DFT results

MgSnVO3F3 in P21/c; Boltzmann equation in the hybrid HSE06; relative coherence contribution to the lattice thermal conductivity at 300 K (BTE, HSE06): 8.47 %; mean phonon Γ/ω (HSE06, 300 K): 1.2 %
LaB3 in C2/c; revTPSS; mean atomic volume: 12.7 Å³/atom
InNaCl2 in Cm; r²SCAN+rVV10; calculated density: 3.28 g/cm³; energy above the lowest-energy combination of other phases: 57 meV per atom; cohesive energy per atom: 3.12 eV atom⁻¹
VMg3S4 in P63/mmc; HSE; calculated band gap E_g: 3.32 eV
Th2S3-type Ti2O3 in Pnma; r²SCAN+U; calculated density: 5.17 g/cm³; energy above the lowest-energy combination of other phases: 63 meV per atom; vs lab value: Ti2O3 (corundum type, R-3c): density = 4.59 g/cm³ (298 K)
As2O2S in P21/c; r²SCAN+rVV10; compression modulus: 22 GPa
LaN (lanthanum nitride) in R3m; r²SCAN; calculated density: 6.77 g/cm³; energy above the lowest-energy combination of other phases: -199 meV per atom; cohesive energy per atom: 5.89 eV atom⁻¹; vs lab value: LaN (Fm-3m): cohesive energy = 1205 kJ/mol (heats of formation); LaN (cubic, Fm-3m): density = 6.85 g/cm³ (theoretical (fully dense) density)
Tl2Sb2O9P2 in P21212; r²SCAN; formation energy from the elements: -1.81 eV atom⁻¹
GaTi3C(100) surface in Pm-3m; r²SCAN; E_surf: 1.97 J m-2
NiTa2O6 (nickel tantalate) in Pbcn; r²SCAN+U; formation energy from the elements: -2.79 eV atom⁻¹
Mo3Ta in Fm-3m; r²SCAN; formation energy from the elements: -0.12 eV atom⁻¹
Be4Cu2SiO8 in P42/mcm; HSE06, on the structure from r²SCAN+U, of the electrons alone, at long wavelengths; refractive index (RI): 1.864; birefringence: 0.008
BeMn2B7 in Pm; r²SCAN; net spin moment: 0.00 μB/atom
Cr4Ti3C7(01-18) surface in R-3m, no spin; GGA-PBEsol; E_surf: 2.74 J m-2
Ti2KF6 in Fm-3m; r²SCAN; highest magnetic moment on any atom: 1.06 Bohr magnetons; magnetisation μ_0M: 0.26 T; absolute value of the spin polarization at E_F: 100 %; E(lowest non-FM order) − E(FM): 27 meV per magnetic atom
Pb2Se5 in C2, level: amset-hse06, length: 12, thickness: 3, oxide: 0.7, gates: 2, supply: 0.6, off: -8; DEVSIM on a coarser mesh, from AMSET on HSE06's bands; ring-oscillator nFET on-current I_on: 537 μA/μm; ring-oscillator PMOS drive current: 628 μA/μm
Zn2SiS2 in Imm2; HSE; formation energy from the elements: -0.65 eV atom⁻¹
AuSe (gold monoselenide) in P21/c; r²SCAN+D4; calculated band gap E_g: 0.00 eV; vs lab value: AuSe (β, C2/m): band gap = 0.7 eV (bulk)
monoclinic double perovskite HfMgLa2O6, temperature: 300; r²SCAN; c-axis lattice thermal conductivity at 300 K from the Boltzmann transport equation with r2SCAN: 4.15 W/mK
MgMn4Be10As10 in C2/m; MS2; calculated band gap E_g: 0.62 eV
SnHgRa2 in Fm-3m; r²SCAN; net spin moment: 0.00 μB/atom
calcite-type aluminum orthoborate; r²SCAN; calculated E_g (direct): 6.95 eV
Ca2Na2N in P-3m1; phonons alone in PBEsol, at 300 K; electron mean free path at 300 K: 26.4 nm
V2P2O7 in C2/c; a learned potential, at 300 K with vibrations, on a structure that the potential relaxed and DFT didn't; vibrationally corrected equilibrium volume at 300 K (machine learning interatomic potential): 11.11 Å³/atom